Computed values

Formula; Case; Functional; Remark; Result
gaseous W(CO)4⁺; doublet, cation of: tetracarbonyltungsten; ωB97X-D3(BJ); -; "Hirshfeld charge of the tungsten atom 0.53 e; least positive net Hirshfeld charge on one coordinated CO 0.09 e; highest Hirshfeld charge on any carbonyl ligand 0.14 e; Hirshfeld spin population ρ_spin(W) 0.70; minimum Hirshfeld spin population of an individual coordinated CO 0.04; Hirshfeld spin pop. per CO ligand (max) 0.11"
gaseous WO2(OiPr)2; name: diisopropoxodioxotungsten; ωB97X-D3(BJ); -; "Hirshfeld charge of the tungsten atom 0.86 e; charge from Hirshfeld population analysis on each terminal O bound to the central W -0.37 e; Hirshfeld charge on each isopropoxo ligand -0.06 e"
gaseous WH; name: tungsten monohydride; ωB97X-D3(BJ); -; "Hirshfeld charge of the tungsten atom 0.13 e; Hirshfeld charge of the hydrogen atom -0.13 e; Hirshfeld spin population ρ_spin(W) 4.95; Hirshfeld spin population ρ_spin(H) 0.05"
gaseous WF⁻; quintet, anion of: tungsten monofluoride; ωB97X-D3(BJ); -; "Hirshfeld charge of the tungsten atom -0.65 e; Hirshfeld charge of the fluorine atom -0.35 e; Hirshfeld spin population ρ_spin(W) 3.91; Hirshfeld spin population ρ_spin(F) 0.09"
gaseous W(NO)⁻; triplet, anion of: nitrosyltungsten; ωB97X-D3(BJ); a ground state's spin is unsure; "Hirshfeld charge of the tungsten atom -0.41 e; Hirshfeld charge on the nitrosyl ligand -0.59 e; Hirshfeld spin population ρ_spin(W) 2.43; Hirshfeld spin population on the nitrosyl ligand -0.43"
gaseous WH2F2⁻; quartet, anion of: difluorodihydridotungsten; ωB97X-D3(BJ); a ground state's spin is unsure; "Hirshfeld charge of the tungsten atom 0.10 e; Hirshfeld atomic charge of each H -0.20 e; Hirshfeld atomic charge of each F -0.35 e; Hirshfeld spin population ρ_spin(W) 2.70; Hirshfeld atomic spin population of each H 0.06; Hirshfeld atomic spin population of each F 0.09"
gaseous WCl3; name: tungsten trichloride; ωB97X-D3(BJ); -; "Hirshfeld charge of the tungsten atom 0.42 e; Hirshfeld atomic charge of each Cl -0.14 e; Hirshfeld spin population ρ_spin(W) 2.65; Hirshfeld atomic spin population of each Cl 0.12"
gaseous WF3Cl2; name: dichlorotrifluorotungsten; ωB97X-D3(BJ); -; "Hirshfeld charge of the tungsten atom 0.77 e; min. signed Hirshfeld charge on one F atom -0.23 e; max. Hirshfeld charge on one F atom -0.15 e; min. signed Hirshfeld charge on one Cl atom -0.18 e; max. Hirshfeld charge on one Cl atom -0.06 e; Hirshfeld spin population ρ_spin(W) 0.74"
gaseous WSF2⁺; doublet, cation of: difluorosulfidotungsten; ωB97X-D3(BJ); -; "Hirshfeld charge of the tungsten atom 1.02 e; Hirshfeld charge of the sulfur atom 0.16 e; Hirshfeld atomic charge of each F -0.09 e; Hirshfeld spin population ρ_spin(W) 1.06; Hirshfeld spin population ρ_spin(S) -0.08; Hirshfeld atomic spin population of each F 0.01"
gaseous WCl2(NH2); name: amidodichlorotungsten; ωB97X-D3(BJ); -; "Hirshfeld charge of the tungsten atom 0.43 e; Hirshfeld atomic charge of each Cl -0.19 e; total Hirshfeld charge of the coordinated NH2 group -0.04 e; Hirshfeld spin population ρ_spin(W) 2.69; Hirshfeld atomic spin population of each Cl 0.12; Hirshfeld spin population on the NH2 ligand 0.08"
gaseous WHCl3⁺; doublet, cation of: trichlorohydridotungsten; ωB97X-D3(BJ); -; "Hirshfeld charge of the tungsten atom 0.69 e; Hirshfeld charge of the hydrogen atom 0.00 e; min. signed Hirshfeld charge on one Cl atom 0.07 e; max. Hirshfeld charge on one Cl atom 0.12 e; Hirshfeld spin population ρ_spin(W) 0.78; Hirshfeld spin population ρ_spin(H) 0.01"
gaseous W(CO)5(CNMe); name: pentacarbonyl(methyl isocyanide)tungsten; ωB97X-D3(BJ); -; "Hirshfeld charge of the tungsten atom 0.00 e; least positive net Hirshfeld charge on one coordinated CO -0.06 e; highest Hirshfeld charge on any carbonyl ligand -0.03 e; Hirshfeld charge on the methyl isocyanide ligand 0.17 e"